- C5H6N2S5 (P-1): HSE06+D3 calculated band gap 1.89 eV
- ordered Mg0.2Cd0.4Hg0.4Te (Imm2), +4.5% equibiaxial strain in (001), other strain components zero: optB88-vdW (remark: doubtful: the gap is so narrow that the bands may be crossed or inverted) calculated band gap 0.08 eV
- aluminum monoselenide (AlSe) (Fm-3m): HSE06 calculated band gap 0.00 eV
- MnF6 (R-3): HSE12 calculated band gap 1.85 eV
- W5S6 (P-31c): HSE06 calculated band gap 0.00 eV
- SnW2S6 (P3m1), ε_biax = -3% in the (0001) plane: rSCAN (remark: doubtful: the gap is so narrow that the bands may be crossed or inverted) calculated band gap 0.05 eV
- CH4N2O (P21212), at 2 GPa: RS-DDH calculated band gap 8.80 eV
- B5PN2Sb2 (I-4m2): SCAN calculated band gap 0.26 eV
- NaCaTlGe (F-43m): mBJ calculated band gap 0.25 eV
- Br (Cmce), at 4 GPa: LDA calculated band gap 0.92 eV
- CdAl5Ag9 (R3): PBEsol calculated band gap 0.00 eV
- Sn2AgNi3Sb (Cm), ε_biax = +3% in the (100) plane: HISS calculated band gap 0.00 eV
- Fe5Ti (F-43m): HSE06 (remark: doubtful) calculated band gap 0.00 eV
- Zr3SSe3Te2 (P3m1), -2.4% biaxial strain in the (0001) plane: HSE06+D3(BJ) calculated band gap 0.00 eV
- tin monophosphide (SnP) (R-3m): sX-LDA calculated band gap 0.00 eV
- BiPd9Fe2 (I4/mmm), I4/mmm ordering, 67% unlike pairs: PBEsol (remark: not the ground state) calculated band gap 0.00 eV
- ordered Cd0.375Zn0.625S0.75Te0.25 (P3m1), +1.6% equibiaxial strain in (0001), other strain components zero: HSE06 calculated band gap 1.16 eV
- C4H10S (P1): DD-r2SCANH calculated band gap 7.28 eV
- SnS2 (R-3m): r2SCAN+rVV10 calculated band gap 1.68 eV; vs measured: SnS2 (hexagonal, P-3m1): band gap 2.3 eV
- CH7P7O4 (Pc), ε_biax = -1% in the (100) plane: LDA calculated band gap 1.19 eV
- Al5Ga2P7 (R3m): PBEsol+D3 calculated band gap 1.35 eV
- orthorhombic perovskite BTO, [010]–[100] shear strain: +1.5%: mTASK calculated band gap 3.44 eV; vs measured: unstrained BaTiO3 (P4mm): band gap 3.4 eV
- Ti3MoB4 (R-3m): PBEsol+DMFT calculated band gap 0.00 eV
- TaHf5 (P-62m): HSE06 calculated band gap 0.00 eV